First-principles data

LAK + Boltzmann transport with a constant mean free path run on B1 scandium phosphide, r2SCAN structure (remark: the same calculation in r2SCAN missed its lab check; the mean Hall coefficient's sign depends on the scattering that is assumed) finished: low-field Hall coefficient R0 at T = 295 K = -7.26 ×10⁻¹⁰ m³/C
HSE06 + Boltzmann transport with a constant mean free path run on Hg2Cs (space group Imma), r2SCAN structure, axes a < b < c (remark: the same calculation in r2SCAN missed its lab check; a component's sign depends on the scattering that is assumed) finished: 295 K ordinary Hall coeff. (low field, B along a, − for electrons, + for holes) = -2.95 ×10⁻¹⁰ m³/C, 295 K ordinary Hall coeff. (low field, B along b, − for electrons, + for holes) = -2.50 ×10⁻¹⁰ m³/C, 295 K low-field ordinary Hall coefficient (B along c, electrons negative, holes positive) = 3.73 ×10⁻¹⁰ m³/C, orientationally averaged weak-field ordinary Hall coefficient at 295 K = -0.572 ×10⁻¹⁰ m³/C